1. tin solute at the Σ3[1-10](111) symmetrical tilt grain boundary in body-centered cubic molybdenum, solute concentration at the boundary of 1 atom/0.69 nm²: RPBE (remark: only its sign in r2SCAN was checked against measurements) Rice-Wang change in the work of separation per solute atom (negative if embrittling) (solute left where the cleavage finds it) -1.35 eV